First-principles data

| formula | symmetry | theory | remark | calculated band gap Eg [eV] |
|---|---|---|---|---|
| double perovskite NaSm2IrO6 | - | HSE06 hybrid DFT | 4f levels left out | 1.33 |
| Ti2VN3 | Pnma, No. 62 | r2SCAN meta-GGA | - | 0.00 |